Simulation summary

Q: What does r2SCAN+rVV10 give for wurtzite GaN with Mg on 16.7% of the cation sites and Hf on 16.7% of the cation sites ((0001) film at -2% biaxial strain, one quasi-random Ga32Mg8Hf8N48 cell) (remark: not checked against measurements)?
A: The lattice parameter a is 3.213 angstrom and the c is 5.297 angstrom.

Task: estimate the CCSD(T)//ωB97X-D3(BJ) result for the gas-phase ion-pair formation e⁻ + CoCl2(NH3) → CoCl2⁻ + NH3⁺ + e⁻ (remark: not checked against measurements).
Answer: thermodynamic threshold energy at 0 K 8.79 eV

Q: What does B3LYP-D4/C-PCM with 12 explicit outer waters give for aqueous [TeO2F(OH)3]²⁻ (octahedral, singlet)?
A: The mean distance from tellurium to the coordinated fluorine atoms is 2.019 angstrom, the mean Te–oxo bond distance is 1.890 angstrom, the d_avg(Te–OH) is 2.004 angstrom, the number of solute–H···OH₂ hydrogen bonds to the outer waters is 3 and the number of H-bonds accepted from outer-shell waters is 9.

Task: estimate the r2SCAN result for a self-supporting film (orientation (110), thickness 0.67 nm) of W (Im-3m, no. 229) (3-monolayer film, J ∥ [1-1-1], 300 K) (remark: not checked against measurements).
Answer: ballistic conductance per unit width 11.7 G₀/nm, area-normalized ballistic conductance 1.34 ×10¹⁵ S/m², ballistic conductance per unit area relative to bulk 1.61 and conductivity relative to bulk at the same constant relaxation time 1.22

Task: estimate the PBE0-D3(BJ) on r2SCAN+rVV10 geometries result for one CH4 molecule in amorphous SiO2 with one OH group to six Si (modelled as Si36O75H6) (at one cell's lowest site, centred 3 Å from the nearest atom of the undisturbed glass, closest contact H to O 2.53 Å) (remark: not checked against measurements; the glass is a bond-switching model).
Answer: solution energy (relative to the free gas, negative if bound) -0.26 eV

Q: What does HSE06-D3//r2SCAN+rVV10 give for Hf(MeCp)2Me(OMe) adsorbed on Si(100)-(2×1), with one H on each dimer atom (0.42 intact molecules per nm²) (remark: not checked against measurements)?
A: The E_ads (negative for stable adsorption) is -0.79 eV.

Task: estimate the CCSD(T)//ωB97X-D3(BJ) result for gaseous AlMe(iBu) (name: isobutyl(methyl)aluminium).
Answer: adiabatic ionization energy (AIE) 5.84 eV

Task: estimate the LAK ΔSCF on r2SCAN geometries result for a Ga atom (with a share of the trapped electrons; neighbours O at 1.92, 2.01 and 2.09 Å; nearest metal Zn at 2.44 Å; 1.55 Å from the defect) at an O vacancy (charge 0; the missing O was bonded to 2 Ga and 1 Zn; nearest metals Zn at 1.5 Å, Ga at 1.5 Å, Ga at 2.6 Å, In at 3.3 Å and In at 3.8 Å) in a-InGaZnO4 (low density, 5.24 g/cc) (remark: not checked against measurements; a learned potential made the glass; includes a lasting rearrangement of the glass).
Answer: Ga 2p core-level binding energy shift relative to the Ga average in the defect-free film -0.31 eV

Q: What does r2SCAN ΔSCF on r2SCAN+rVV10 geometries give for a surface Zr atom (bonded to 6 O, and to O of the adsorbate; 1.2 Å below the adsorbate-free surface's top heavy atom) beside reacted H2O (split into OH (on Zr) and H (on O)) on clean m-ZrO2(-111) (adsorption density 0.75 nm⁻²) (remark: its lab check passed, but had no case like this; its calibration, in a metal, may not carry over; other products may be lower; less sure for a transition metal in a compound)?
A: The zirconium 3d5/2 ionisation energy referred to the adsorbate-free surface's vacuum level after calibration against a single measured line is 186.57 eV.

Task: estimate the PBEsol on rescaled r2SCAN geometries result for an additional N atom in a-TiSi (zero-point energy omitted, average of the model structures) (remark: not checked against measurements; a site's energy may be too low, if the glass itself settled; for H in metallic glasses such barriers are mostly above the measured ones; a learned potential made the glass).
Answer: activation energy for diffusion 2.30 eV

Q: What does r2SCAN give for amorphous In-Ga-Zn oxide (In:Ga:Zn = 5:1:3) (remark: a learned potential made the glass)?
A: The mean Bader charge per In atom is 1.93 e, the mean Bader charge per Ga atom is 1.93 e, the mean Bader charge per Zn atom is 1.30 e and the mean Bader charge per O atom is -1.29 e.

Task: estimate the transition-state theory on optB88-vdW//r2SCAN+rVV10 result for the reaction Ru(acac)2(CO)2 → Ru(acac)2(CO)* + CO (Ru(acac)2(CO)2 = bis(acetylacetonato)dicarbonylruthenium) at a full inhibitor layer of (dimethylamino)trimethylsilane (bound by SiMe3(NMe2) + H* → SiC3H9* + C2H7N; 2.8 per nm²) on amorphous SiO2 with 4.1 OH per 100 Å² of surface (surface cell area 1.45 nm², p = 10 Pa) (remark: not checked against measurements; a higher saddle may lie on the way; from a constrained structure, not a true saddle; one patch of a glass that a learned potential made; the separated products may be too high; the slab has a lower form; with estimated vibrations).
Answer: log10 of the net rate per site in s⁻¹ at 150 °C, for this reaction in the absence of competing ones -28.5, log10 of the net rate per site in s⁻¹ at 250 °C, for this reaction in the absence of competing ones -23.8 and log10 of the net rate per site in s⁻¹ at 350 °C, for this reaction in the absence of competing ones -20.6